DFT results

At the GGA-PBEsol level, Pd3AgAuIn (P3m1) shows a ΔH_f of -0.31 eV atom⁻¹. At the LDA level, 1T-SnSe2 (P-3m1) (+3% shear strain between [1-100] and [11-20]) shows a total energy per atom referenced to zero strain of 2.663 meV/atom and a tangential stress of 1.159 GPa. According to PET-OMAD-S (machine-learned potential), GaIn₂YN₄ (I4/mmm) has a ΔH_f of -0.39 eV atom⁻¹. According to GGA-PBE, ZrNb5 (P2/m) (+1.5% uniaxial strain along [010]) has a theoretical band gap of 0.00 eV.